Computed values

Compound & Symmetry & Case & Functional & Remark & Ballistic conductance (Fermi level shifted by -0.2 eV) [G₀] & Ballistic conductance (Fermi level shifted by -0.1 eV) [G₀] & Ballistic conductance (Fermi level shifted by +0.1 eV) [G₀] & Ballistic conductance (Fermi level shifted by +0.2 eV) [G₀] \\
\hline
Cu & Fm$\bar{3}$m & free-standing [100] nanowire (d = 1.35 nm), 45 atoms/cell, 300 K, I ∥ wire axis & PBEsol on rescaled r2SCAN geometries & not checked against measurements & 17.3 & 17.9 & 18.2 & 14.3 \\